Simulation summary

r2SCAN+rVV10 predicts that V3Al [Cmcm] has a heat of formation of -0.2 eV per atom.
v2-sregTM predicts that WPt₂Co [No. 63] has a magnetic moment per atom of 0.2 μB/atom.
WC gives Ta2VWN4 [P3m1] (-3.6% biaxial strain in the (0001) plane, other dimensions held) a mean density of states in a window of roughly ±0.2 eV centred on EF of 0.226 states/eV per atom.
HSE12s gives elemental chlorine (Cl) [No. 61] (under 6 GPa) a calculated band gap of 3.6 eV.